Calculated properties

* a-InGaZnO4 obtained at a quenching rate of 3 K ps⁻¹, O atom (neighbours Ga at 1.84 Å (which has 3 O), Zn at 1.93 Å (4 O), In at 2.10 Å (6 O); 3.04 Å from the defect) at an O vacancy (charge +1; the missing O was bonded to 2 Ga and 1 Zn; nearest metals Ga at 1.6 Å, Zn at 1.7 Å, Ga at 2.1 Å, Zn at 3.6 Å and Zn at 3.6 Å): LAK on r²SCAN geometries (remark: not checked against measurements; a learned potential made the glass; this form is never the stable one in HSE06) isotropic ¹⁷O hyperfine constant a_iso -42.6 MHz, smallest-magnitude principal component of the oxygen-17 hyperfine interaction -31.4 MHz, intermediate-magnitude ¹⁷O A-tensor principal component -31.7 MHz, ¹⁷O HFC tensor principal value of greatest magnitude -64.7 MHz